Compound	Space group	Functional	Total magnetic moment per atom [μB per atom]
OsTiLaO6	No. 35	r2SCAN	0.0
Mo2LiS4F	No. 166	r2SCAN+rVV10	0.0
K2GeF6	P-3m1	PBE	0.0
Ga2InCs	No. 44	r2SCAN	0.0